First-principles data

elementary step cyclo[C(CHCH3)CHCH(O)CHCHCH]* + O* -> cyclo[C(CHCH2)CHCH(O)CHCHCH]* + OH* on the Mo(111) surface by r²SCAN+rVV10//rev-vdW-DF2 (remark: not checked against measurements) -> reaction energy (each species adsorbed separately) 0.18 eV
Cl on S's site beside Cl on S's site in the same plane in free-standing monolayer 2H-WS2 by hybrid DFT (HSE06) (remark: such values missed their lab check) -> transition level above valence band (+2/+1) 0.38 eV, transition level below conduction band (+2/+1) 1.98 eV, transition level relative to the vacuum level (+2/+1) -5.73 eV, transition level above valence band (+1/0) 1.39 eV, transition level below conduction band (+1/0) 0.98 eV, transition level relative to the vacuum level (+1/0) -4.73 eV
bare Co(0001), reaction Ru(tmm)(CO)3 → Ru(tmm)(CO)2* + CO* (Ru(tmm)(CO)3 = tricarbonyl(trimethylenemethane)ruthenium) at a full inhibitor layer of (dimethylamino)trimethylsilane (bound by SiMe3(NMe2) → SiC5H14N* + ½ H2; 2.0 per nm²), 1.47 nm² cell by r²SCAN+rVV10 (remark: the inhibitors move aside, over an unknown barrier) -> Bader charge of the reacting Ru atom at the transition state 0.63 e, Bader charge of the reacting C atom at the transition state 0.57 e
first transition state in the aqueous cleavage of the Si-Cl bond of SiCl2(OH)-Cl by HF, 3 further explicit waters, etchant at 1 mol/L, associative path; at this point: Si-F forms and 2 H transfers by B3LYP-D4/C-PCM -> Si-Cl distance (bond to the leaving group) 2.073 Å, magnitude of the imaginary frequency 287 cm-1, Si-F distance (forming bond) 2.275 Å, angle between the forming bond and the bond to the leaving group 82 degrees
decomposition of surface-bound SiC into carbon and Si adatoms on Rh(211) by harmonic transition-state theory on r²SCAN+rVV10//rev-vdW-DF2 (remark: the same calculation in rev-vdW-DF2 missed its lab check on barriers; the slab's lower magnetic state isn't used) -> log10 of the forward rate constant in s⁻¹ (200 °C) 7.5, log10 of the forward rate constant in s⁻¹ (300 °C) 8.5, log10 of the forward rate constant in s⁻¹ (400 °C) 9.2, log10 of the backward rate constant in s⁻¹ (300 °C, per site at unit coverages) -1.2
Hf(NEtMe)4 adsorbed on bare AlN(10-10), coverage 0.59 per nm², intact by r²SCAN+rVV10 (remark: partly dissociated, with a bond stretched by over 18%; at best metastable, as a reacted form is lower in r2SCAN+rVV10) -> net Bader charge on the adsorbate -0.46 e, vacuum level shift on adsorption -0.94 eV
zinc blende BN, O–H defect pair (O_N–H_i), in its lowest form at each charge by DFT (r2SCAN) (remark: not checked against measurements) -> lowest principal value of the elastic dipole (positive if it expands the crystal) (charge 0) 8.0 eV, middle principal value of the elastic dipole (positive if it expands the crystal) (charge 0) 8.0 eV, highest principal value of the elastic dipole (positive if it expands the crystal) (charge 0) 18.5 eV
cubic ZnTe, interstitial Si (Si_i) by DD-RSH-CAM (remark: a lower state may be missing; spin-orbit coupling matters here, and is left out; this method missed its lab check) -> transition level above valence band (+2/0) 1.42 eV, transition level below conduction band (+2/0) 1.39 eV